VGaO2, (11-20) film, about 8 Å thick (on the ordered crystal's own axes), with Al for the outermost Ga by r2SCAN => E_vac − EF 3.4 eV
HfAgCuIn (F-43m), (110) surface, 11.5 Å film by PBEsol (remark: doubtful) => near-Fermi-level density of states (DOS, window half-width ≈ 0.2 eV) 0.512 states/eV per atom
Al2BP3 (No. 44) by r²SCAN+D3(BJ) => volume per atom 17 Å³/atom
Hf6CN (P-31c), neutral H interstitial, 32-atom cell by rSCAN => near-Fermi-level density of states (DOS, window half-width ≈ 0.4 eV) 0.610 states/eV per atom
H2Pb3O3I2 (No. 2), neutral H vacancy (V_H), 40-atom cell by HSE06 => calculated largest spacing between adjacent energy levels near the Fermi level 2.930 eV, calculated energy of the lowest unoccupied state relative to the highest occupied state 0.000 eV
SrZn2GeSi(100) surface (No. 107), 8.7 Å film by PBEsol => E_vac − EF 3.5 eV
Ca3CuRhO6 (C2/c), neutral Rh-on-Ca antisite (site 2 of 2), 44-atom cell, from the pure elements by MACE-MPA-0 (machine-learned potential) => defect formation enthalpy ΔHf 5.9 eV
RbAlSbH(11-20) surface (No. 160), 4.4 Å film by HSE06 => γ_surf 0.3 J m⁻²
Ca2CdI6 (No. 12), sheet, 1 layer by HSE06+D3 => average nearest-neighbor distance 3.075 Å, z_max − z_min of the atomic positions 3.575 Å, a 4.425 Å, lattice constant b 23.06 Å
ScAuIn (No. 189) by PET-OMat-S (machine-learned potential) => c44 56.96 GPa, Hill-averaged Poisson ratio 0.299, polycrystalline longitudinal elastic wave velocity vl 3.922 km s⁻¹, polycrystalline transverse sound velocity 2.099 km s⁻¹, elastic Debye temperature θD 253.5 K
YRuAl11 (No. 12), Lu substitutional on Y (Lu_Y), 1 in 4 by SOGGA (remark: doubtful: it includes the strain energy of another functional's geometry) => substitution energy 0.4 eV
Cd3Zn2SSe4(11-20) surface (No. 160), 4.1 Å film by optPBE-vdW (remark: doubtful: it includes the strain energy of another functional's geometry) => γ_surf 0.4 J m⁻²